DFT results

crystal	symmetry	theory	result
MoSe2SnTe2	#187	LDA	density of states within about 0.2 eV of the Fermi level 0.313 states/eV per atom
CHf4Si	#74	PET-OMAD-S (machine-learned potential)	shear modulus (Hill average) 34.81 GPa; Young's modulus (Hill average) 93.52 GPa; Poisson's ratio (Hill average) 0.343; longitudinal speed of sound in a polycrystal 3.614 km/s; transverse speed of sound in a polycrystal 1.765 km/s; elastic Debye temperature 222.5 K